DFT results

Formula & System & Method & Remark & Quadrupole coupling C_Q of ¹⁷O [MHz] & Field-gradient asymmetry η \\
\hline
amorphous InGaZnO4 quenched at 270 K/ps & O atom (bonded to 2 In, 1 Ga and 1 Zn; 2.82 Å from the defect) at interstitial H (charge -1; as H on metal; nearest metals Zn at 1.6 Å, In at 2.1 Å, Ga at 2.3 Å, Ga at 2.9 Å and Ga at 3.0 Å) & r²SCAN & such values missed their lab check; a learned potential made the glass; usually not the lowest form at this charge & 2.55 & 0.84 \\